YTiGe [P4/nmm] / r2SCAN meta-GGA (remark: doubtful: the average over energy may be far from the value at the Fermi level itself, and can even change the other way) / DOS near EF (about ±0.2 eV) 0.921 states/eV per atom
Ag [Fm-3m], -0.75% biaxial strain in the (001) plane / DFT (PBEsol) (remark: doubtful) / DOS near EF (about ±0.2 eV) 0.263 states/eV per atom
Pt3In [Pm-3m], on the lattice of Ag3In / DFT (PBEsol) / DOS near EF (about ±0.2 eV) 0.863 states/eV per atom / ⟨vF⟩ 3.519 10⁵ m/s / G_VRH 43.00 GPa / Young's modulus (Voigt–Reuss–Hill average) 115.2 GPa / stiffness matrix element C11 166.0 GPa / stiffness matrix element C12 97.12 GPa
B2 AuY / DFT (PBE) / DOS near EF (about ±0.2 eV) 0.599 states/eV per atom / ⟨vF⟩ 6.061 10⁵ m/s / direction-averaged ωp 5.203 eV / ⟨ρλ⟩ (orientational average) 12.56 10⁻¹⁶ Ω m²
B2 YTl / DFT (PBEsol) / DOS near EF (about ±0.2 eV) 0.713 states/eV per atom / ⟨vF⟩ 3.745 10⁵ m/s / G_VRH 19.72 GPa / Young's modulus (Voigt–Reuss–Hill average) 53.44 GPa / stiffness matrix element C11 71.47 GPa / stiffness matrix element C12 56.17 GPa
tetragonal Ti2HfC3 [I4/mmm, tetragonal], at the lattice parameters of Ti2VC3 / r2SCAN meta-GGA / DOS near EF (about ±0.2 eV) 0.108 states/eV per atom
MAX-phase Zr2InN / DFT (PBEsol) / DOS near EF (about ±0.2 eV) 0.407 states/eV per atom
orthorhombic TiAl3 [Cmmm, orthorhombic] / WC / DOS near EF (about ±0.2 eV) 0.540 states/eV per atom / ⟨vF⟩ 4.507 10⁵ m/s
ScCo2Si2 [I4/mmm] / LAK / DOS near EF (about ±0.2 eV) 0.362 states/eV per atom
orthorhombic Ru3Al [Immm, orthorhombic] / r2SCAN meta-GGA / DOS near EF (about ±0.2 eV) 0.888 states/eV per atom / ⟨vF⟩ 3.311 10⁵ m/s / direction-averaged ωp 5.188 eV / ⟨ρλ⟩ (orientational average) 7.762 10⁻¹⁶ Ω m²
hcp Re [P63/mmc] / DFT-LDA (remark: doubtful) / DOS near EF (about ±0.2 eV) 0.836 states/eV per atom
AlB2-type YB2 [P6/mmm] / DFT (PBEsol) / DOS near EF (about ±0.2 eV) 0.330 states/eV per atom / ⟨vF⟩ 6.013 10⁵ m/s / G_VRH 161.6 GPa / Young's modulus (Voigt–Reuss–Hill average) 369.8 GPa / stiffness matrix element C11 384.4 GPa / stiffness matrix element C12 46.71 GPa
hexagonal Mo2CSi [P-6m2, hexagonal] / DFT (PBEsol) / DOS near EF (about ±0.2 eV) 0.387 states/eV per atom / ⟨vF⟩ 4.221 10⁵ m/s / G_VRH 158.4 GPa / Young's modulus (Voigt–Reuss–Hill average) 398.7 GPa / stiffness matrix element C11 420.3 GPa / stiffness matrix element C12 179.8 GPa
tetragonal Ti2NbCN2 [I4mm, tetragonal], at the lattice parameters of Ti2VCN2 / PBE+rVV10L / DOS near EF (about ±0.2 eV) 0.295 states/eV per atom
B2 MgLa [Pm-3m, cubic], +1% [001] uniaxial strain / AM05+SOC / DOS near EF (about ±0.2 eV) 0.999 states/eV per atom / ⟨vF⟩ 3.644 10⁵ m/s
cubic TaO [Pm-3m, cubic] / DFT-LDA / DOS near EF (about ±0.2 eV) 0.302 states/eV per atom